First-principles data

Task: estimate the r²SCAN+rVV10 result for La2Te (I4/mmm) (anion: Te).
Answer: energy of hydrolysis to H2Te 0.14 eV per H₂O